Calculated properties

Formula  Space group  Theory  Density of states N(E) averaged over approximately EF ± 0.4 eV [states/eV per atom]
RuVO4  P21/c  LDA  0.840